When SiO2 in Pna21, orthorhombic (-0.8% uniaxial strain along [001]) is calculated with PBEsol, the longest O bond length in the first coordination shell is 1.620 Å and the mean transverse normal strain is 0.009 %.
When SnWO5 in Pmc21 (-1% uniaxial strain along [001]) is calculated with r2SCAN, the longest O bond length in the first coordination shell is 1.977 Å and the mean transverse normal strain is 0.199 %.
We ran PBEsol on AlGaSc2O6 in Cm, monoclinic (-1% uniaxial strain along [100]) and found that its longest O bond length in the first coordination shell is 2.253 Å and its mean transverse normal strain is 0.171 %.
When GeSi2O6 in C222 (+0.5% biaxial strain in the (001) plane) is calculated with LDA, the longest O bond length in the first coordination shell is 1.721 Å and the strain perpendicular to the (001) plane is -0.630 %.
We ran PBEsol on TiHfLaKO6 in Pmm2, orthorhombic (+2.4% biaxial strain in the (100) plane) and found that its longest O bond length in the first coordination shell is 2.195 Å and its strain perpendicular to the (100) plane is -1.304 %.
When Pb3ZrTi2O9 in Cmm2 (+3.6% uniaxial strain along [010]) is calculated with PBE, the longest O bond length in the first coordination shell is 2.123 Å and the mean transverse normal strain is -2.429 %.
We ran LDA on Li2TeO3 in Cc, monoclinic (+0.5% biaxial strain in the (100) plane) and found that its longest O bond length in the first coordination shell is 2.234 Å and its strain perpendicular to the (100) plane is -0.404 %.
When sinoite (Si2N2O) (+2.4% biaxial strain in the (010) plane) is calculated with PBEsol, the longest O bond length in the first coordination shell is 1.647 Å and the strain perpendicular to the (010) plane is -1.202 %.
When α-V2O5 (-1.5% biaxial strain in the (100) plane) is calculated with r2SCAN, the longest O bond length in the first coordination shell is 2.002 Å and the strain perpendicular to the (100) plane is 0.929 %.
We ran rev-vdW-DF2 on Bi2RuFeO6 in Pmm2 (remark: doubtful) and found that its longest O bond length in the first coordination shell is 2.267 Å.
When thortveitite-type Mg2As2O7 in C2/m, monoclinic (-1.5% biaxial strain in the (010) plane) is calculated with PBE, the longest O bond length in the first coordination shell is 1.730 Å and the strain perpendicular to the (010) plane is 1.539 %.
We ran LDA on MnTiO4 in Cmmm (+0.8% biaxial strain in the (100) plane) and found that its longest O bond length in the first coordination shell is 1.990 Å and its strain perpendicular to the (100) plane is -0.314 %.
We ran PBE on MgZn3O4 in Pmm2 (-1.5% biaxial strain in the (001) plane) and found that its longest O bond length in the first coordination shell is 2.006 Å and its strain perpendicular to the (001) plane is 2.165 %.
When clinoenstatite (MgSiO3) in P21/c, monoclinic (+1.6% biaxial strain in the (010) plane) is calculated with r2SCAN, the longest O bond length in the first coordination shell is 1.683 Å and the strain perpendicular to the (010) plane is -1.143 %.
When Ti2SrBaO6 in Amm2, orthorhombic is calculated with PBEsol, the longest O bond length in the first coordination shell is 2.078 Å.
We ran PBE on monoclinic GaInO3 (at 5 GPa) and found that its longest O bond length in the first coordination shell is 1.880 Å and its (V − V_0)/V_0 is -3.546 %.
We ran PBEsol on In2Au2O3S3 in C2 (-2% biaxial strain in the (100) plane) and found that its longest O bond length in the first coordination shell is 2.249 Å and its strain perpendicular to the (100) plane is 2.166 %.
When Pb2SbVO6 in Amm2, orthorhombic is calculated with PBEsol, the longest O bond length in the first coordination shell is 2.074 Å.
When ZnMg2O3 in Immm, orthorhombic (-2% biaxial strain in the (010) plane) is calculated with PBE, the longest O bond length in the first coordination shell is 2.177 Å and the strain perpendicular to the (010) plane is 1.830 %.
When Sb2O5 in P21/c, monoclinic (+1.6% biaxial strain in the (100) plane) is calculated with r2SCAN, the longest O bond length in the first coordination shell is 2.149 Å and the strain perpendicular to the (100) plane is -1.205 %.
We ran PBE on VZr11O24 in Pmm2, orthorhombic (+1% biaxial strain in the (001) plane) and found that its longest O bond length in the first coordination shell is 2.671 Å and its strain perpendicular to the (001) plane is -0.591 %.
We ran PBEsol on Sn2GeSiO8 in Pm, monoclinic (+1.5% biaxial strain in the (001) plane) and found that its longest O bond length in the first coordination shell is 2.285 Å and its strain perpendicular to the (001) plane is -1.730 %.
When CaCH2O3Cl in C2/m (+2% biaxial strain in the (001) plane) is calculated with PBEsol, the longest O bond length in the first coordination shell is 1.267 Å and the strain perpendicular to the (001) plane is -1.448 %.
We ran r2SCAN on SnTi2SiO8 in Pmmm, orthorhombic (at 16 GPa) and found that its longest O bond length in the first coordination shell is 2.020 Å and its (V − V_0)/V_0 is -5.691 %.
We ran PBEsol on ordered Ga1.5Al0.5O3 in Cm, monoclinic (-3% biaxial strain in the (001) plane) and found that its longest O bond length in the first coordination shell is 2.016 Å and its strain perpendicular to the (001) plane is 2.220 %.
When MgZnO2 in Pmn21 (+2% uniaxial strain along [010]) is calculated with PBE, the longest O bond length in the first coordination shell is 2.057 Å and the mean transverse normal strain is -0.723 %.
When Cr2Ca2O5 in Pbam, orthorhombic (+1% biaxial strain in the (001) plane) is calculated with r2SCAN (remark: not the ground state), the longest O bond length in the first coordination shell is 1.957 Å and the strain perpendicular to the (001) plane is -0.730 %.
We ran PBE on SnHfO4 in Cmmm, orthorhombic (+3% biaxial strain in the (001) plane) and found that its longest O bond length in the first coordination shell is 2.169 Å and its strain perpendicular to the (001) plane is -1.643 %.
We ran PBEsol on Ti2ZrHfO8 in Pm, monoclinic (+3% uniaxial strain along [010]) and found that its longest O bond length in the first coordination shell is 2.325 Å and its mean transverse normal strain is -0.613 %.
When Ta2O5 in Cmmm, orthorhombic (+2.4% biaxial strain in the (010) plane) is calculated with PBEsol, the longest O bond length in the first coordination shell is 2.164 Å and the strain perpendicular to the (010) plane is -1.392 %.
We ran LDA on SnCdO3 in C2/m, monoclinic (-2% biaxial strain in the (001) plane) and found that its longest O bond length in the first coordination shell is 2.184 Å and its strain perpendicular to the (001) plane is 3.308 %.
When SnGeSi2O8 in Cmm2, orthorhombic is calculated with r2SCAN, the longest O bond length in the first coordination shell is 2.227 Å.